Simulation summary

## the reaction PtO(acac)* → Pt(acac)* + O* on Pt(111), acac: acetylacetonate
r2SCAN+rVV10//rev-vdW-DF2 results
remark: the same calculation in rev-vdW-DF2 missed its lab check
reaction barrier measured from the adsorbed reactant: 0.77 eV

## underdense amorphous InGaZnO4 of density 5.24 g/cm³, O atom (bonded to 1 In, 1 Ga and 1 Zn; 3.58 Å from the defect) at interstitial H (charge -1; as a hydroxyl; nearest metals Ga at 2.4 Å, Zn at 2.5 Å, Zn at 2.5 Å, In at 2.6 Å and In at 3.1 Å)
r2SCAN results
remark: not checked against measurements; a learned potential made the glass; metals trap two of the electrons, and in HSE06 such forms are almost never as stable as charge +1; includes a lasting rearrangement of the glass; without the cell's charged background, about 0.2 eV higher per unit of positive charge; with the core hole its sign may differ
initial-state O 1s core-level shift (CLS) from the mean O binding energy in the defect-free film: -0.30 eV
O 1s binding energy shift in the initial-state approximation, relative to the same atom without the defect: -0.12 eV

## CH2N(ads) on Mo(321)
optB88-vdW//rev-vdW-DF2 results
remark: the same calculation in rev-vdW-DF2 missed its lab check
formation energy relative to CH4(g), NH3(g) and H2(g): -0.31 eV

## monoclinic ZrO2 (space group P21/c), Ga on Zr's site next to a vacancy of O, charge +1, on the O site with 3 Zr at 2.05 to 2.16 Å, atom: Zr with 6 O at 2.04 to 2.24 Å, 2.2 Å from the defect
HSE06 ΔSCF on r2SCAN geometries results
remark: such values missed their lab check, which had only other elements
Zr 3d BE shift vs. pristine crystal: 0.39 eV